2×1-reconstructed clean Si(001), reaction SiHCl3(g) → SiCl3* + H* (dissociative adsorption; SiCl3 goes to the Ge atom and H to the Si atom) at neighbouring atoms of two dimers in one row (bare Si and bare Ge), in-plane supercell area 2.36 nm² / r2SCAN+rVV10 (remark: this method missed its lab check on barriers; the path was followed in a higher electronic state) / forward reaction barrier from the adsorbed state: 0.38 eV / transition state energy with respect to the isolated reactants: -0.02 eV / activation energy of the reverse reaction: 2.03 eV / energetic span of the reaction path (largest rise from any state to a later one): 0.38 eV
Al3Sc (space group Pm-3m), (100) surface, L12 structure, 16.3 Å slab, relaxed in the 1×1 cell, cut between atomic planes 2.04 Å apart, with Al and Sc outermost on one side and Al on the other, on the side cut with Al outermost, for the Al atom 2.04 Å below the outermost atom / r²SCAN / outward displacement from the ideal bulk position: 0.06 angstrom / lateral atomic relaxation from the bulk-truncated position: 0.00 angstrom / net Bader charge: -0.41 e / nearest-neighbor Al-Al distance: 2.887 angstrom
hydroxylated monoclinic HfO2(-111), with 2.3 terminal OH and 2.3 bridging OH per nm², N atom (in C10H31N5Ta; bonded to H, 2 C and Ta; donating an H bond to O) of reacted Ta(NMe2)5 (turned into C10H31N5Ta (with H from the slab, on Hf and O)), coverage 0.76 per nm² / PBEsol ΔSCF on r2SCAN+rVV10 geometries (remark: its lab check passed, but had no case like this; other products may be lower) / N 1s binding energy (referenced to the vacuum level of the adsorbate-free surface, calibrated to one measured line): 404.61 eV
Si(100)(2×1) with OH–Si–Si–H dimers all oriented the same way in the row, after Cl replaces 3.4 OH/nm², recoil ejection of SiCl from the surface, recoil: 10.19 eV to whole SiCl, direction: outward normal, Si-Si bonds to surface: 3, depth of group's Si below highest atom: 1.95 Å, cell: 1.18 nm², temperature: 0 K, one trajectory / r2SCAN molecular dynamics / potential energy gained by the system at time 109.17 fs: 7.93 eV / potential energy gained by the system at time 139.97 fs: 8.07 eV
C (carbon) (space group Fd-3m), H_i-H_i complex, ground-state configuration in each charge state / DD-r2SCAN / lowest principal elastic dipole moment at charge 0 (positive sign: defect expands the lattice): 13.3 eV / intermediate eigenvalue of the elastic dipole tensor in charge state 0 (positive for lattice expansion): 13.3 eV / highest principal component of the elastic dipole tensor, P_max (charge state 0, positive for expansion of the host): 40.3 eV
3C-silicon carbide (space group F-43m), Be_Si defect / HSE (remark: may be too deep) / luminescence band width at 300 K for capture of a hole by the defect with charge -2: 0.40 eV
gas-phase ion-pair formation e⁻ + Ir(acac)(C2H4) → Ir(acac)⁻ + C2H4⁺ + e⁻, acac: acetylacetonato / B2GP-PLYP-D3(BJ)//ωB97X-D3(BJ) (remark: not checked against measurements; a ground state's spin is unsure) / thermochemical threshold at 0 K: 12.22 eV
AlMe3 adsorbed on bare AlN(10-10), coverage 1.08 per nm², intact / ωB97M-V//r2SCAN+rVV10 (remark: not checked against measurements; at best metastable, as a reacted form is lower in r2SCAN+rVV10) / E_ads (vs. ½ Al2Me6): -2.57 eV
amorphous oxide with a metal composition of In:Ga:Zn = 1:1:2, Zn atom (neighbours O at 2.03, 2.06, 2.08, 2.14 and 2.48 Å; nearest metal Zn at 2.93 Å; 2.38 Å from the defect) at interstitial H (charge 0; as H on metal; nearest metals Zn at 1.8 Å, Zn at 2.4 Å, Zn at 2.4 Å, Zn at 2.7 Å and Zn at 3.1 Å) / HSE06 on r2SCAN geometries (remark: a learned potential made the glass; the isotropic part lacks core polarization; this form is never the stable one in HSE06) / isotropic ⁶⁷Zn hyperfine coupling constant: -11.5 MHz / smallest-magnitude principal value of the ⁶⁷Zn hyperfine tensor: -10.0 MHz / principal ⁶⁷Zn HFCC (middle in magnitude): -12.0 MHz / principal ⁶⁷Zn hyperfine coupling constant of largest magnitude: -12.5 MHz
reaction Ni(CH3NC(CH3)NCH2)(Me-amd)* → Ni(Me-amd)* + CH3NC(CH3)NCH2* on Ni-terminated δ-Ni2Si(100) (axes b < a < c), Me-amd: N,N'-dimethylacetamidinate / harmonic transition-state theory on r2SCAN+rVV10//rev-vdW-DF2 (remark: the same calculation in rev-vdW-DF2 missed its lab check on barriers) / decadic logarithm of the forward rate coefficient in s⁻¹ at 200 °C: 8.7 / decadic logarithm of the forward rate coefficient in s⁻¹ at 300 °C: 9.5 / decadic logarithm of the forward rate coefficient in s⁻¹ at 400 °C: 10.1 / log10(k_rev/s⁻¹) at 300 °C, per site at unit coverages: 6.6
alpha-quartz silica (space group P3221), C_Si defect, ground-state configuration in each charge state / DD-r2SCAN (remark: the supercell may bias an open shell's anisotropy; not checked against measurements) / slope of defect formation energy vs. (001) biaxial tensile strain, charge state +1, Fermi level at VBM: 72 meV/% / rate of change of the formation energy with uniaxial-stress tensile strain along [100], q = +1, Fermi energy at the valence band edge, lowest value over orientations: 4 meV/% / upper limit over orientations of the formation energy vs. tensile strain slope, uniaxial stress along [100], charge +1, Fermi energy at the valence band edge: 81 meV/%
gaseous CdO, name: cadmium monoxide / CCSD(T)//ωB97X-D3(BJ) (remark: not checked against measurements; spin-contaminated; the neutral has a lower form) / first vertical ionization energy: 8.52 eV
gaseous GaH2(NHtBu), name: (tert-butylamido)dihydridogallium / r2SCAN-D4//ωB97X-D3(BJ) (remark: this method's mean absolute error is over its lab check's limit) / first vertical ionization energy: 8.46 eV
gaseous CoCp(chd), chd: 1,3-cyclohexadiene / ωB97M-V//PBE0-D3(BJ) / spin multiplicity of the ground state: 1
gas-phase reaction Ir(acac)(CO)2 → Ir(acac)(CO) + CO, acac: acetylacetonate / a collision-limit estimate on ωB97M-V//PBE0-D3(BJ) with Lindemann falloff (remark: not checked against measurements) / log10 of the upper limit to the rate constant in s⁻¹ at 300 °C in 100 Pa of N2: -6.4
Zr(NMe2)4 adsorbed on bare Ge(100), with buckled dimers (p(2×2)), adsorbed without dissociation, 0.78/nm² / HSE06-D3//r2SCAN+rVV10 (remark: the same calculation in r2SCAN+rVV10 missed its lab check) / adsorbate binding energy E_b (more negative = stronger binding): -3.06 eV
pristine Mo(110), bis(tert-butylimido)bis(dimethylamido)molybdenum adsorbed on a full inhibitor layer of (dimethylamino)trimethylsilane (bound by SiMe3(NMe2) → SiC5H14N* + ½ H2; 2.0 per nm²), 10 Pa gas pressure, 1.54 nm² cell / transition-state theory on optB88-vdW//r2SCAN+rVV10 (remark: not checked against measurements; the inhibitors move aside, over an unknown barrier; with estimated vibrations) / log10 of the equilibrium site occupancy (fraction of sites) by the intact molecule at 250 °C, neglecting reactions: -4.8
gas-phase dissociative electron attachment e⁻ + AlMe2(SMe) → AlMe(SMe) + CH3⁻ / CCSD(T)//ωB97X-D3(BJ) (remark: not checked against measurements) / thermochemical threshold at 0 K: 3.45 eV
a-SiCN:H with 39 at.% H (modeled as Si36N22C28H54), one Xe atom, lowest-energy site in one cell, centered 2.06 Å from the nearest atom of the pristine glass, shortest contact Xe–H 2.90 Å / r2SCAN+rVV10 (remark: not checked against measurements; the glass is a bond-switching model) / insertion energy (from the gas phase, negative when bound): -0.07 eV / zero-point vibrational energy (ZPVE) correction to the solution energy: 0.01 eV
CCl3O⁻(g) → COCl2⁻(g) + Cl(g), parent molecule: trichloromethoxy radical / ωB97M-V//ωB97X-D3(BJ) (remark: not checked against measurements) / dissociation energy D_0: 2.94 eV
gas-phase reaction CH3CH(CH3)NH2 → CH3CHCH3 + NH2 / a collision-limit estimate on CCSD(T)//PBE0-D3(BJ) with Lindemann falloff (remark: not checked against measurements) / log10 of the upper limit to the rate constant in s⁻¹ at 300 °C in 100 Pa of N2: -12.9
Ti_4 on 2D hexagonal BN (monolayer), lowest-energy 3D or upright configuration / r2SCAN+rVV10 / r_min(Ti-Ti) within the cluster: 2.50 angstrom / shortest adsorbate–N(surface) distance: 2.16 angstrom / overall charge state of the cluster from Bader charge analysis: 1.46 e / net spin magnetisation of the cluster by Hirshfeld partitioning: 1.9 μ_B / energy to detach the cluster from the support with its shape held frozen (positive if bound): 2.51 eV
Cl⁻ + SeCl3⁺ ion-pair channel of gas-phase SeCl4 under electron impact / ωB97M-V//ωB97X-D3(BJ) (remark: not checked against measurements) / thermochemical threshold at 0 K: 6.28 eV
zinc-blende ZnS (space group F-43m), P on S's site, in its lowest form at each charge / r²SCAN (remark: not checked against measurements) / relaxation volume for q = -1, E_F at the VBM: 1.5 Å³ / ΔV_rel (q = -1, E_F = E_C): -7.8 Å³ / slope of defect formation energy vs. (001) biaxial tensile strain, charge state -1, Fermi level at VBM: -6 meV/% / rate of change of formation energy with axial tensile strain, stress applied along [110] only, charge -1, electron chemical potential at the valence band maximum: -3 meV/%